Calculated properties

PBE+D3(BJ) run on Hf2P3I3 in Pm, biaxially strained by +1.6% in the (001) plane finished: longest distance from Hf to its first shell of neighbours = 2.573 Å, strain normal to the (001) plane = -1.319 %